DFT results

According to LDA, Cu₂GeTe₄Zn [Fmm2, #42] has a calculated E_gap of 0.00 eV.

According to vdW-DF2, CsHS [P21/m] has an electron effective mass m* of 0.38 m_0.

At the PBEsol level, intermetallic CoPt [R-3m, #166] (under an applied pressure of 10 GPa) shows a N(E) within ~0.2 eV of E_F of 0.993 states/eV per atom, a ⟨v_F⟩ of 4.150 10⁵ m/s, a spin polarisation of the electronic states near the Fermi level of -62.06 % and a maximum spin magnetic moment on a single atom of 1.804 μB. As measured, CoPt (CuAuI type, P4/mmm) at ambient pressure has an ordered moment of 1.6 μB (for Co, ordered).

According to PBEsol, HfVO₄ (hafnium vanadium oxide) [C2/m, #12] ((001) in-plane biaxial strain of +2.4%) (remark: doubtful: the gap is so narrow that the bands may be inverted) has a hole conductivity effective mass (directional harmonic mean) of 3.642 m_0.